Simulation summary

When K4Ce3DyS8 in R-3m is calculated with r2SCAN+rVV10, the net magnetic moment excluding Dy 4f moments is 3 μB per formula unit and the magnetization excluding the Dy 4f moments is 0.080 T.